orthorhombic SrPtH<sub>4</sub> in Immm by r2SCAN+rVV10 => total magnetic moment per atom 0.00 μB per atom
orthorhombic CsLaSiO<sub>4</sub> in Pnma by DFT (r2SCAN) => total magnetic moment per atom 0.00 μB per atom
cubic Sc<sub>3</sub>Au<sub>3</sub>Sb<sub>4</sub> in I-43d by HSEsol => total magnetic moment per atom 0.00 μB per atom
rhombohedral Li<sub>2</sub>TiO<sub>3</sub> in R-3c by hybrid DFT (HSE06) => total magnetic moment per atom 0.00 μB per atom
monoclinic InO(NO<sub>3</sub>) in P2/c by r2SCAN+rVV10 => total magnetic moment per atom 0.00 μB per atom
trigonal Li<sub>6</sub>Zn<sub>5</sub>Mo<sub>11</sub>N<sub>22</sub> in P3m1 by r2SCAN+rVV10 => total magnetic moment per atom 0.00 μB per atom
monoclinic Cu<sub>2</sub>Pt<sub>3</sub>O<sub>8</sub> in C2/m by r2SCAN+U => total magnetic moment per atom 0.00 μB per atom
AgIn2MoS2 in P-6m2 by r2SCAN+rVV10 => total magnetic moment per atom 0.00 μB per atom
NiSeS in F-43m by r2SCAN+rVV10 => total magnetic moment per atom 0.00 μB per atom
triclinic InGa<sub>7</sub>O<sub>12</sub> in P-1 by hybrid DFT (HSE06) => total magnetic moment per atom 0.00 μB per atom
monoclinic BaLaThCu<sub>2</sub>AuBi<sub>4</sub> in Cc by r2SCAN+rVV10 => total magnetic moment per atom 0.00 μB per atom
hexagonal FeCo<sub>3</sub>Ni<sub>2</sub> in P-62m by DFT (r2SCAN) => total magnetic moment per atom 1.56 μB per atom
orthorhombic Rb<sub>2</sub>Cu<sub>3</sub>Se<sub>3</sub> in Cmcm by r2SCAN+rVV10 => total magnetic moment per atom 0.00 μB per atom
rhombohedral PbPoO<sub>3</sub> in R3c by r2SCAN+rVV10 => total magnetic moment per atom 0.00 μB per atom
MnSnN2 in Pna21 by hybrid DFT (HSE06) => total magnetic moment per atom 0.00 μB per atom
orthorhombic Hf<sub>2</sub>TaO<sub>2</sub>N<sub>3</sub> in Cmcm by DFT (r2SCAN) => total magnetic moment per atom 0.00 μB per atom
BeAl2SiN4 in I-42m by hybrid DFT (HSE06) => total magnetic moment per atom 0.00 μB per atom
orthorhombic K<sub>2</sub>PtS<sub>2</sub> in Immm by r2SCAN+rVV10 => total magnetic moment per atom 0.00 μB per atom
orthorhombic Cu<sub>2</sub>SiO<sub>3</sub> in Pmmn by r2SCAN+U+rVV10 => total magnetic moment per atom 0.00 μB per atom
orthorhombic CaDyTaWN<sub>4</sub> in Pmma by DFT (r2SCAN) (remark: 4f moments left out) => total magnetic moment per atom 0.00 μB per atom
Ti2InN in P4/nmm by DFT (r2SCAN) => total magnetic moment per atom 0.00 μB per atom
tetragonal HfTiO<sub>4</sub> in I4<sub>1</sub>/a by DFT (r2SCAN) => total magnetic moment per atom 0.00 μB per atom
rhombohedral Y<sub>4</sub>Se<sub>3</sub>S in R-3m by r2SCAN+rVV10 => total magnetic moment per atom 0.00 μB per atom
trigonal Li<sub>3</sub>CaB<sub>6</sub>C<sub>6</sub> in P-31m by DFT (r2SCAN) => total magnetic moment per atom 0.00 μB per atom
trigonal La<sub>4</sub>Nb<sub>4</sub>W<sub>5</sub>O<sub>27</sub> in P-3c1 by DFT (r2SCAN) => total magnetic moment per atom 0.00 μB per atom
tetragonal AgPb<sub>2</sub>Zn<sub>2</sub>GaW<sub>2</sub>O<sub>12</sub> in I4<sub>1</sub>/acd by r2SCAN+U => total magnetic moment per atom 0.00 μB per atom
monoclinic Sn<sub>4</sub>Se<sub>3</sub>S in Pm by r2SCAN+rVV10 => total magnetic moment per atom 0.00 μB per atom
BeTiO3 in R-3 by r2SCANh => total magnetic moment per atom 0.00 μB per atom
MgAu2SiTe4 in I-42m by r2SCAN+rVV10 => total magnetic moment per atom 0.00 μB per atom
CuNi4O5 in C2/m by r2SCAN+U => total magnetic moment per atom 0.00 μB per atom
CdZnSi2As4 in I-4 by r2SCANh => total magnetic moment per atom 0.00 μB per atom
orthorhombic Sc<sub>2</sub>PdPtBiSb in I2<sub>1</sub>2<sub>1</sub>2<sub>1</sub> by hybrid DFT (HSE06) => total magnetic moment per atom 0.00 μB per atom